Calculated properties

At the vdW-DF2 level, a neutral Ca-on-Sb antisite (site 2 of 4) in CaSb2S4 in P1 (28-atom cell, from the pure elements) (remark: doubtful) shows a formation energy of -3.5 eV.

At the HSE06 hybrid DFT level, neutral antisite rhodium on the gallium sublattice (5-fold site) in Ga3 La1 Rh1 in I4mm (25-atom cell, from the pure elements) (remark: doubtful: it includes the strain energy of another functional's geometry) shows a formation energy of -0.2 eV.

At the GGA-PBEsol level, neutral hydrogen at an interstitial site in Co1 Sc1 Zn1 in P31m (27-atom cell, from the pure elements) shows a formation energy of -0.7 eV.

According to HSE06 hybrid DFT, a neutral C interstitial in La2Pd5P2 in P4/mmm (36-atom cell, from the pure elements) (remark: doubtful: it includes the strain energy of another functional's geometry) has a formation energy of 1.9 eV.

At the vdW-DF-cx level, a neutral zinc vacancy (site 1 of 2) in Hf1 Ir4 Ti1 Zn2 in P4/mmm (32-atom cell, from the pure elements) (remark: doubtful: it includes the strain energy of another functional's geometry) shows a formation energy of 2.6 eV.

At the GGA-PBEsol level, a neutral strontium vacancy in Pb6 Sr1 Y1 in Fm-3m (32-atom cell, from the pure elements) shows a formation energy of 1.9 eV.

At the GGA-PBEsol level, a neutral Ni-on-Cu antisite in Ti2Ni3Cu3 in R32 (32-atom cell, from the pure elements) shows a formation energy of -0.2 eV.

According to r²SCAN+D3(BJ), neutral antisite tellurium on the antimony sublattice (site 2 of 2) in Bi1 Ga1 Sb2 Te6 in P1 (30-atom cell, from the pure elements) has a formation energy of 0.8 eV.

At the r²SCAN+D3(BJ) level, neutral fluorine at an interstitial site in arsenic monosulfide in C2/m (36-atom cell, As-rich) (remark: doubtful: it relaxed to a cell whose proportions differ from the given one's by over 8%) shows a formation energy of -2.6 eV.

According to r²SCAN+rVV10, a neutral selenium vacancy (next to 3 Ge) in Ge2 Sb1 Se3 in P-1 (36-atom cell, from the pure elements) has a formation energy of 1.7 eV.

At the GGA-PBEsol level, a neutral Ba vacancy (14-fold site) in Ba4CaAl5Sn in P-6m2 (33-atom cell, from the pure elements) shows a formation energy of 1.9 eV.

According to r2SCAN meta-GGA, neutral oxygen at an interstitial site in Cr1 Fe4 Ir1 in F-43m (24-atom cell, from the pure elements) (remark: doubtful: it includes the strain energy of another functional's geometry) has a formation energy of -0.5 eV.

According to HSE06 hybrid DFT, a neutral copper vacancy in Cu1 Nb2 Zn3 in P63/mmc (36-atom cell, from the pure elements) (remark: doubtful: it includes the strain energy of another functional's geometry) has a formation energy of 1.6 eV.

According to r²SCAN+D3(BJ)-ATM, a neutral oxygen vacancy (next to 2 Al and 2 Zr) in Al4 O10 Ti1 Zr1 in Amm2 (48-atom cell, from the pure elements) has a formation energy of 6.4 eV.

According to HSE06 hybrid DFT, neutral antisite phosphorus on the arsenic sublattice (site 2 of 2) in As1 In3 P1 Sb1 in Pm (24-atom cell, from the pure elements) (remark: doubtful: it includes the strain energy of another functional's geometry) has a formation energy of 0.2 eV.

According to HSE06 hybrid DFT, a neutral Rh-on-In antisite in RhPt5In2 in Pbam (32-atom cell, from the pure elements) (remark: doubtful: it includes the strain energy of another functional's geometry) has a formation energy of 2.3 eV.

At the DFT-LDA level, a neutral La vacancy (8-fold site) in La5SnGe2 in Fmmm (32-atom cell, from the pure elements) (remark: doubtful: it includes the strain energy of another functional's geometry) shows a formation energy of 2.0 eV.

At the r2SCAN meta-GGA level, neutral antisite barium on the magnesium sublattice in Al1 Ba2 Mg3 in R-3m (24-atom cell, from the pure elements) shows a formation energy of 0.6 eV.

According to r²SCAN+D3(BJ), neutral hydrogen at an interstitial site in lutetium fluoride in Pm-3m (32-atom cell, Lu-rich) (remark: doubtful: it includes the strain energy of another functional's geometry) has a formation energy of 2.2 eV.

At the PET-OMat-S (machine-learned potential) level, neutral antisite indium on the scandium sublattice in Al3 In1 N6 Sc2 in P-3m1 (48-atom cell, from the pure elements) shows a formation energy of 4.9 eV.

At the DFT-LDA level, a neutral titanium vacancy (site 3 of 3) in C4 Ta3 Ti5 in R3m (24-atom cell, from the pure elements) (remark: doubtful: it includes the strain energy of another functional's geometry) shows a formation energy of 5.1 eV.

At the r2SCAN meta-GGA level, a neutral Ge vacancy (site 3 of 9) in Ge9Si7 in Cm (48-atom cell, Si-rich) shows a formation energy of 3.4 eV.

According to HSE06 hybrid DFT, a neutral germanium vacancy (5-fold site) in Ge3 Mg4 Sn1 Sr2 in P-4m2 (30-atom cell, from the pure elements) (remark: doubtful: it includes the strain energy of another functional's geometry) has a formation energy of 2.1 eV.

According to HSE06 hybrid DFT, neutral antisite calcium on the rhodium sublattice in Ca2 P1 Rh3 in R-3m (24-atom cell, from the pure elements) (remark: doubtful: it includes the strain energy of another functional's geometry) has a formation energy of 2.3 eV.

According to DFT-LDA, a neutral S-on-Se antisite (site 1 of 2) in Mo2S3Se in R3m (36-atom cell, from the pure elements) (remark: doubtful: it includes the strain energy of another functional's geometry) has a formation energy of -0.6 eV.

At the MS-B86bl level, a neutral calcium vacancy (next to 2 Au and 14 Zn) in Au2 Ca3 Zn9 in C2/m (28-atom cell, from the pure elements) (remark: doubtful: it includes the strain energy of another functional's geometry) shows a formation energy of 2.5 eV.

At the HSE06 hybrid DFT level, neutral antisite rhodium on the platinum sublattice (site 5 of 5) in Pt14 Rh1 W1 in P4/mmm (32-atom cell, from the pure elements) (remark: doubtful: it includes the strain energy of another functional's geometry) shows a formation energy of 0.1 eV.

According to r²SCAN+rVV10+SOC, a neutral Ge vacancy (site 1 of 2) in Ni2Ge in P-62m (27-atom cell, Ge-rich) has a formation energy of 2.5 eV.

At the MACE-MPA-0 (machine-learned potential) level, neutral antisite silver on the tin sublattice in Ag4 Se5 Sn1 in I4/m (40-atom cell, from the pure elements) shows a formation energy of 1.3 eV.

At the r2SCAN meta-GGA level, neutral antisite silicon on the germanium sublattice in Ge1 Si1 Sn2 in I-42d (32-atom cell, from the pure elements) shows a formation energy of 0.2 eV.

At the PET-OMAD-S (machine-learned potential) level, a neutral native strontium interstitial in Al7 Au1 Sr2 in P4mm (40-atom cell, from the pure elements) shows a formation energy of 3.2 eV.

At the GGA-PBEsol level, a neutral Sn-on-Si antisite (site 1 of 3) in SnSi7Ge8 in P3m1 (32-atom cell, from the pure elements) shows a formation energy of 0.2 eV.